crystal  symmetry  case  theory  remark  result
BaPd5  P6/mmm  Cs substituting for Ba, 1 in 6  GGA-PBEsol  -  density of electronic states g(E) within roughly 0.4 eV on either side of the Fermi level 0.904 states/eV per atom
AgZnIn  P3m1  -  GGA-PBEsol  doubtful  density of electronic states g(E) within roughly 0.4 eV on either side of the Fermi level 0.325 states/eV per atom
YGaAl2  P4/mmm  neutral Y interstitial, 32-atom cell  BEEF-vdW  -  density of electronic states g(E) within roughly 0.4 eV on either side of the Fermi level 0.430 states/eV per atom
L12 trinickel aluminide  -  Pt dopant on a Ni site, 1 in 24  HSE06  -  density of electronic states g(E) within roughly 0.4 eV on either side of the Fermi level 0.228 states/eV per atom; spin polarization near E<sub>F</sub> -1.15 %; total magnetic moment per cell 9.642 Bohr magnetons; highest spin magnetic moment among all atomic sites 0.583 Bohr magnetons
MgScAu<sub>2</sub>  Fm-3m  neutral Mg antisite on the Au site, 64-atom cell  LDA  -  density of electronic states g(E) within roughly 0.4 eV on either side of the Fermi level 0.540 states/eV per atom
TaMo3  P4/mmm  neutral Mo vacancy (next to 4 Mo and 4 Ta), 32-atom cell  HSE12  -  density of electronic states g(E) within roughly 0.4 eV on either side of the Fermi level 0.463 states/eV per atom
Ba<sub>2</sub>MgAu<sub>4</sub>Zn<sub>3</sub>  P-4m2  neutral Ba monovacancy, 30-atom cell  r²SCAN  -  density of electronic states g(E) within roughly 0.4 eV on either side of the Fermi level 0.447 states/eV per atom
MoMn<sub>2</sub>Ga  P4/mmm  W dopant on a Mo site, 12.5% W  GGA-PBEsol  -  density of electronic states g(E) within roughly 0.4 eV on either side of the Fermi level 0.992 states/eV per atom; spin polarization near E<sub>F</sub> -28.48 %; highest spin magnetic moment among all atomic sites 0.650 Bohr magnetons
Au<sub>2</sub>Ag<sub>3</sub>  C2/m  neutral Ag monovacancy (site 2 of 2), 30-atom cell  r²SCAN  -  density of electronic states g(E) within roughly 0.4 eV on either side of the Fermi level 0.241 states/eV per atom
In<sub>4</sub>Ga<sub>2</sub>As<sub>3</sub>Sb<sub>3</sub>  Pm  neutral Sb antisite on the As site (site 3 of 3), 24-atom cell  HSE06  -  density of electronic states g(E) within roughly 0.4 eV on either side of the Fermi level 0.039 states/eV per atom
Mg2YAu  F-43m  -  LDA  -  density of electronic states g(E) within roughly 0.4 eV on either side of the Fermi level 0.531 states/eV per atom
YPt<sub>2</sub>Pd<sub>3</sub>  C2/m  Zn dopant on a Pt site (next to 6 Pd and 6 Pt), 1 in 12  GGA-PBEsol  -  density of electronic states g(E) within roughly 0.4 eV on either side of the Fermi level 0.789 states/eV per atom